rev-vdW-DF2//r2SCAN+rVV10 gives the ligand transfer O* + SO2Cl2 → O-SO2Cl* + Cl*, which hands Cl to a top Zr atom (originally bonded to 6 O) on uncovered monoclinic ZrO2 (-111) (A = 1.33 nm² per surface cell) (remark: not checked against measurements) an adsorption energy E_ads prior to reaction, with negative values for exothermic adsorption of -0.73 eV and a ΔE from the separated reactants to the product of -2.89 eV. RPBE//r2SCAN+rVV10 predicts that the etch step CCl4(g) → CCl3 (on 1 Ga and 1 O) + Cl (on 2 Zn) (CCl4 breaking its C-Cl bond) on amorphous InGaZnO4 with an unpassivated surface (A = 1.16 nm² per surface cell) (remark: not checked against measurements; one patch of a glass that a learned potential made) has an adsorption energy E_ads prior to reaction, with negative values for exothermic adsorption of 0.16 eV and a ΔE from the separated reactants to the product of -1.65 eV.